crystal & symmetry & system & method & remark & result \\
\hline
In₂Al & C2/c & (001) slab, slab thickness = 11.1 Å & PBEsol+D3(BJ) & doubtful: it includes the strain energy of another functional's geometry & surface energy σ 0.9 J/m2 \\
Mg₄CuO₅ & I4/mmm & (110) slab, slab thickness = 4.2 Å & PBEsol & - & net magnetization 0.0 Bohr magnetons per atom \\
ScPd & Pm-3m & In incorporated on the Pd sublattice (In_Pd), site fraction 1/16 & PBEsol & - & density of electronic states g(E) within roughly 0.4 eV on either side of the Fermi level 0.724 states/eV per atom \\
Sr₃Si₅ & P31m & neutral Si-site vacancy (V_Si) (3-fold site), supercell of 48 atoms & PBEsol & - & density of electronic states g(E) within roughly 0.4 eV on either side of the Fermi level 0.383 states/eV per atom \\